Computed values

ZrHfS2Se2 in No. 10 was studied in r²SCAN+rVV10 (remark: doubtful: it includes the strain energy of another functional's geometry), where its heat of formation equals -1.72 eV atom⁻¹.
Within r²SCAN+rVV10, Sn2CdO2I2 in No. 12 is found to have a heat of formation of -1.17 eV atom⁻¹.
(pentafluorophenyl)silver(I) in No. 63 was studied in vdW-DF2 (remark: doubtful: it includes the strain energy of another functional's geometry), where its heat of formation equals -0.62 eV atom⁻¹.
In4Pd2Sc3 in No. 174 was studied in LAK (remark: doubtful: it includes the strain energy of another functional's geometry), where its heat of formation equals -0.61 eV atom⁻¹.
Within AM05, Cd2SnSSe2 in P-3m1 is found to have a heat of formation of -0.51 eV atom⁻¹.
Within r²SCAN+rVV10, MoW3O12 in No. 47 (remark: doubtful: it includes the strain energy of another functional's geometry) is found to have a heat of formation of -2.19 eV atom⁻¹.
WCo2 in C2/m was studied in r2SCAN meta-GGA, where its heat of formation equals 0.22 eV atom⁻¹.
CdInZr4C2 in No. 187 was studied in r²SCAN-L (remark: doubtful: it includes the strain energy of another functional's geometry), where its heat of formation equals -0.70 eV atom⁻¹.